Computed values

r2SCAN+U gives Cu1 Mn1 O8 P2 (P2_1/m, No. 11) a rms displacement along one axis at 0 K (Cu) of 0.041 Å, a rms displacement along one axis at 0 K (Mn) of 0.044 Å, a rms displacement along one axis at 0 K (P) of 0.041 Å and a rms displacement along one axis at 0 K (O) of 0.059 Å.
r2SCAN+rVV10 predicts that BiTe (P-3m1) has a rms displacement along one axis at 0 K (Bi) of 0.039 Å and a rms displacement along one axis at 0 K (Te) of 0.041 Å.
r2SCAN+rVV10 predicts that calcium iodide (P-3m1, No. 164) has a rms displacement along one axis at 0 K (Ca) of 0.058 Å and a rms displacement along one axis at 0 K (I) of 0.048 Å.
r2SCAN meta-GGA predicts that orthorhombic sodium tantalum oxide (Pnma, No. 62) has a rms displacement along one axis at 0 K (Na) of 0.067 Å, a rms displacement along one axis at 0 K (Ta) of 0.028 Å and a rms displacement along one axis at 0 K (O) of 0.058 Å.
r2SCAN meta-GGA gives La2 O6 Sn1 Sr1 (R-3, No. 148) a rms displacement along one axis at 0 K (Sr) of 0.038 Å, a rms displacement along one axis at 0 K (La) of 0.035 Å, a rms displacement along one axis at 0 K (Sn) of 0.031 Å and a rms displacement along one axis at 0 K (O) of 0.062 Å.
r2SCAN+rVV10 gives K2SiP2 (Ibam) a rms displacement along one axis at 0 K (K) of 0.066 Å, a rms displacement along one axis at 0 K (Si) of 0.051 Å and a rms displacement along one axis at 0 K (P) of 0.057 Å.
r2SCAN meta-GGA gives half-Heusler TiPtSn a rms displacement along one axis at 0 K (Ti) of 0.041 Å, a rms displacement along one axis at 0 K (Pt) of 0.029 Å and a rms displacement along one axis at 0 K (Sn) of 0.033 Å.
r2SCAN+U gives Ni1 O6 Sr4 (R-3c, No. 167) a rms displacement along one axis at 0 K (Sr) of 0.039 Å, a rms displacement along one axis at 0 K (Ni) of 0.034 Å and a rms displacement along one axis at 0 K (O) of 0.057 Å.
r2SCAN meta-GGA gives huntite-type neodymium aluminum borate a rms displacement along one axis at 0 K (Nd) of 0.033 Å, a rms displacement along one axis at 0 K (Al) of 0.043 Å, a rms displacement along one axis at 0 K (B) of 0.049 Å and a rms displacement along one axis at 0 K (O) of 0.052 Å.
r2SCAN meta-GGA predicts that Nb4Ni2N (Fd-3m) has a rms displacement along one axis at 0 K (Nb) of 0.033 Å, a rms displacement along one axis at 0 K (Ni) of 0.041 Å and a rms displacement along one axis at 0 K (N) of 0.049 Å.
r2SCAN+rVV10 gives W2Se3S (P-6m2) a rms displacement along one axis at 0 K (W) of 0.027 Å, a rms displacement along one axis at 0 K (Se) of 0.035 Å and a rms displacement along one axis at 0 K (S) of 0.044 Å.
r2SCAN meta-GGA predicts that Ca2Pb (Pnma) has a rms displacement along one axis at 0 K (Ca) of 0.059 Å and a rms displacement along one axis at 0 K (Pb) of 0.038 Å.